Computed values

crystal  space group  system  theory  remark  result  measured
MgZn2Se3  P3m1  -  MACE-MPA-0 (machine-learned potential)  -  volume per atom 25 Å3/atom  -
ordered SrHf0.5Ti0.5O3  Pmm2  +3% (001) biaxial strain  r²SCAN  -  volume per atom 14 Å3/atom  -
hcp La  P63/mmc  -  CHGNet 0.3.0 (machine-learned potential)  without LO-TO splitting  highest-frequency Γ mode without LO–TO splitting 53 cm^-1  -
NbRe3S4Se4  P3m1  -  r²SCAN  doubtful: it includes the strain energy of another functional's geometry  formation energy -0.5 eV/atom  -
tin diselenide (SnSe2)  -  sheet, in the unit cell of WSe2  HSE  doubtful: this k-mesh is coarse for a metal  workfunction 4.2 eV  -
hexagonal close-packed rhenium  -  -  GGA-PBE  doubtful  minimum optical phonon frequency ω_min at the Γ point (imaginary modes negative) 70.34 cm^-1  -
CoNi3Sn8 intermetallic  P4/mmm  -  SevenNet-l3i5 (machine-learned potential)  -  bulk elastic modulus 79 GPa  -
ordered Na0.5Li0.5Ta0.5Nb0.5O3  R3  -  MACE-MPA-0 (machine-learned potential)  without LO-TO splitting  highest-frequency Γ mode without LO–TO splitting 896 cm^-1  -
ordered GaP0.5As0.25Sb0.25  Pmm2  -  LDA  doubtful  hole eff. mass (directional harmonic avg.) 0.104 m_e  -
BAl2N3  P3m1  -  HSE06@PBE  -  calculated lowest direct bandgap 5.443 eV  -
monoclinic indium monoselenide  C2/m  +3.6% (001) biaxial strain  PBE+D3(BJ)  -  lattice constant a 12.32 angstrom; b 4.290 angstrom; c 4.219 angstrom; density 6.200 g/cm^3; mean nearest-neighbor separation 2.702 angstrom; min. In–1NN distance 2.702 angstrom  unstrained InSe (rhombohedral, R3m): density 5.59 g/cm³
Pd6GeSi2  P-62m  -  GGA-PBEsol  -  volume per atom 14 Å3/atom  -
HfMg2GeO6  R3  -  GGA-PBE  -  formation energy -2.6 eV/atom  -
LiICl2  R-3m  -  GGA-PBEsol  -  average electron effective mass 1.28 m_e  -
Y2Si2O7  P21/m  -1% uniaxial strain along [100]  revPBE  -  calculated E_gap 5.5 eV  -
ordered Mg0.25Zn0.75O  P3m1  ε_biax = +1.6% in the (0001) plane, all other strains zero  PBEsol+D3  -  hole eff. mass (directional harmonic avg.) 0.655 m_e; strain energy per atom 6.003 meV per atom; direction-averaged in-plane stress σ_ip (positive for tension) 4.921 GPa  -
molybdenum diselenide (MoSe2)  -  sheet, -0.5% uniaxial strain along the shortest lattice vector  GGA-PBE  -  minimum optical phonon frequency ω_min at the Γ point (imaginary modes negative) 162.3 cm^-1  -
Mg4HfSiO8  F-43m  -  GGA-PBEsol  -  G_H 70.89 GPa; Hill-averaged Young's modulus 184.7 GPa; C11 235.1 GPa; C12 116.7 GPa; C44 79.92 GPa  -
NiAs-type NiBi  P63/mmc  -  GGA-PBEsol  -  volume per atom 19 Å3/atom  -
orthorhombic germanium monosulfide  -  -  LDA  -  G_H 32.89 GPa; Hill-averaged Young's modulus 79.44 GPa; Poisson's ratio from the Hill-averaged bulk and shear moduli 0.208  -
Sn2CS2  I4/mmm  -  r2SCAN+rVV10  -  DOS within ~0.2 eV of E_F 0.262 states/eV per atom  -
3R-calcium disilicide  R-3m  -  r²SCAN  -  DOS within ~0.2 eV of E_F 0.187 states/eV per atom; average Fermi velocity 4.010 10⁵ m/s  -
zinc silicon nitride (ZnSiN2)  P3m1  uniaxial strain ε = -1.6% along [1-100]  HSE06@PBE  -  calculated lowest direct bandgap 2.207 eV  -
tin dioxide (SnO2)  P3_221  -  GGA-PBEsol  -  average electron effective mass 0.36 m_e  SnO2 (P42/mnm): electron mass 0.3 m_e (density-of-states)